Simulation summary

Within EAM (force field), Co2PdPtNi2 (P3m1, No. 156) ((2+2) SL) is found to have an average volume per atom of 12.4 Å3/atom.